NF3 in P213 was studied in r2SCAN+rVV10, where its theoretical E_gap equals 7.29 eV.